Simulation summary

SevenNet-0+D3(BJ) (machine-learned potential) predicts that ScSb₃SeTe₅ (space group Cm, #8) has a volume of 29 Å³/atom.

SevenNet-0 (machine-learned potential) gives a neutral In vacancy in Cu2InGaO4 (space group C2/m) (32-atom cell, from the pure elements) a formation energy of 4.2 eV.